Simulation summary

Task: estimate the r2SCAN+rVV10 result for a vacuum-separated ZrO₂ (001) slab containing 3 cation planes and constructed from the non-centrosymmetric orthorhombic structure (space group Pca2_1) (polar axis c, with 1 × (OH⁻ added on the positive face and H⁺ added on the negative face) per 27 Å² cell) (remark: not checked against measurements).
Answer: surface formation energy (mean of both faces, relative to the crystal and free H2O at 0 K) 1.4 J/m², relative energy (references: bulk monoclinic P21/c and free H₂O, 0 K) 811.8 meV per cation and relative energy of the parent bulk polymorph, referenced to bulk monoclinic P21/c 34.8 meV per cation

Q: What does r2SCAN+rVV10 give for a slab model of the tetragonal HfO₂ (101) surface (P42/nmc, free-standing, 4 cation layers) (indexed on a 3.6 × 3.6 × 5.2 Å cell, bare) (remark: not checked against measurements)?
A: The surface formation energy (mean of both faces) is 1.6 J/m², the energy difference E − Em (m: bulk monoclinic P21/c phase) is 669.2 meV per cation, the relative energy of the parent bulk polymorph, referenced to bulk monoclinic P21/c is 127.8 meV per cation and the unsigned vacuum potential jump ΔV_vac between opposite faces is 0.00 eV.

Q: What does one-shot HSE06 on r2SCAN+rVV10 orbitals and geometries give for a free-standing (110) film of 8 cation layers cut from polar orthorhombic (Pca21) Hf0.5Zr0.5O2 (polar axis c, Hf and Zr in alternate planes, with 1 NH3 taken up on each face per 37 Å² cell) (remark: not checked against measurements)?
A: The surface formation energy (mean of both faces, relative to the crystal and free NH3 at 0 K) is 1.0 J/m², the relative energy (references: bulk monoclinic P21/c and free NH₃, 0 K) is 345.4 meV per cation, the relative energy of the parent bulk polymorph, referenced to bulk monoclinic P21/c is 66.7 meV per cation and the ΔE_ads per NH₃ vs. the bare slab (exothermic if negative) is -1.429 eV.